{"formula": "amorphous InGaZnO4", "case": "Ga atom (bonded to 4 O; 3.50 Å from the defect) at interstitial H (charge -1; as H on metal; nearest metals Zn at 1.6 Å, Zn at 1.8 Å, Ga at 2.6 Å, Zn at 2.7 Å and In at 3.2 Å)", "xc": "LAK on r2SCAN geometries", "remark": "such values missed their lab check; a learned potential made the glass; usually not the lowest form at this charge; the sign means little, as η is near 1", "quadrupole coupling C_Q of ⁷¹Ga [MHz]": -17.2}